- cubic Fe3O4(100)/orthorhombic BaTiO3(100) interface: r2SCAN+rVV10 with HSE06 band edges (remark: this method failed a lab check: a barrier's change between two metals on one substrate) n-SBH 0.258 eV, p-SBH 3.26 eV
- monoclinic TaSb2(10-1) on a hexagonal La(0001) substrate: r2SCAN+rVV10 work of separation W_sep 2.29 J/m², minimum atom–atom distance between film and substrate 2.99 Å, work function difference (TaSb2 minus La) 1.55 eV
- Gd on SiGe(001): r2SCAN with HSE06 band edges (remark: 4f levels left out) n-SBH 0.148 eV, p-SBH 0.887 eV
- Os(0001)/polar orthorhombic hafnia-type ZrO2(110): r2SCAN+rVV10 with HSE06 band edges n-SBH 2.43 eV